First-principles data

formula & space group & functional & static relative permittivity \\
\hline
MgBeS2 & No. 8 & DFT (r2SCAN) & 7.3 \\